DFT results

Al3Ir2Ca in P4/mmm | LDA | volume per atom 15.9 Å³/atom